Computed values

At the r²SCAN level, H_i in amorphous InGaZnO₄ generated with a cooling rate of 3 K/ps (H sitting 1.83 Å from the Zn it is bonded to, first O neighbour of H at 2.16 Å, defect in the 0 charge state) (remark: a learned potential made the glass) shows a Bader atomic charge of H of -0.14 e.